DFT results

compound & space group & case & functional & largest spin moment on one atom [μB] \\
\hline
VW$_{3}$Se$_{8}$ & P$\bar{6}$m2 & -0.8% biaxial strain parallel to (10$\bar{1}$0) & HSE06+D3(BJ) & 1.258 \\